According to DFT-PBE, tantalum pentoxide in #59 (biaxial ε$_∥$ = +1.5%, (010) plane) has an electron effective mass of 0.53 mₑ. At the DFT-PBEsol level, the lanthanum scandium aluminum oxide La$_2$ScAlO$_6$ in #87 (+2% strain along [100], no Poisson relaxation) shows an electron effective mass of 0.69 mₑ.